{"compound": "A-type La2O3", "system": "Zn substitutional on La, charge +1, spin 1, about Cs symmetry, nucleus: La with 7 O at 2.34 to 2.80 Å, 2.76 Å from the atom with the most spin, mean of 2 alike", "method": "PBEsol on HSE06 geometries", "remark": "a lower, rearranged state exists; the isotropic part lacks core polarization", "isotropic part of the ¹³⁹La hyperfine tensor [MHz]": -8.53, "anisotropic ¹³⁹La hyperfine coupling constant b (A∥ = a + 2b) [MHz]": 1.27}